Calculated properties

Calculations on an atomically thin sheet of MgSn2GeO4 with GGA-PBEsol (remark: doubtful: the cell and its end members may not have kept one structure) yield an energy of mixing from MgSn3O4 and MgGe3O4 as such sheets of 4.080 meV/atom.